DFT (r2SCAN) gives Al on Ge's site next to interstitial F in diamond-cubic Ge (Fd-3m) (at the measured lattice, charge 0) (remark: such values missed their lab check; one k-point can split like atoms by about 0.3 eV) a Ge 2p binding energy shift relative to defect-free bulk in the initial-state approximation (single atom 2.6 Å from the defect centre) of -0.63 eV, an initial-state Ge 2p BE shift vs. pristine bulk (one atom at 2.7 Å from the defect center, lower-valued of 2 distinct environments there) of -0.58 eV, an initial-state chemical shift of the germanium 2p binding energy, referenced to the perfect lattice, for the atom with the higher value of 2 distinct kinds lying 2.7 Å from the centre of the defect of 0.72 eV, a Ge 2p binding energy shift relative to defect-free bulk in the initial-state approximation (single atom 2.8 Å from the defect centre) of -0.57 eV, an initial-state Ge 2p core-level shift (CLS) in binding energy vs. pristine bulk, mean over 2 atoms 3.8 Å from the defect centre of 0.04 eV and an initial-state ΔEB(Ge 2p) w.r.t. perfect crystal (avg. of 2 atoms at r = 3.9 Å from defect center, lower-valued of 2 site types at this r) of -0.01 eV.